Simulation summary

Mg<sub>2</sub>SnTi [No. 123], neutral tin vacancy (V<sub>Sn</sub>), 32-site supercell by r²SCAN -> density of states within about 0.4 eV of the Fermi energy 0.615 states/eV per atom